Computed values

With LAK on r2SCAN geometries, we obtain for an In atom (bonded to 5 O; 3.85 Å from the defect) at an O vacancy holding one H (charge +1; as H on metal; the missing O was bonded to 2 Ga and 1 Zn; nearest metals Ga at 1.8 Å, Ga at 2.1 Å, Zn at 2.7 Å, In at 3.6 Å and In at 3.9 Å) in InGaZnO4 (amorphous, low density, 5.24 g/cm³) (remark: such values missed their lab check, which had only other elements; a learned potential made the glass) a quadrupole coupling constant C_Q of ¹¹⁵In of -210 MHz.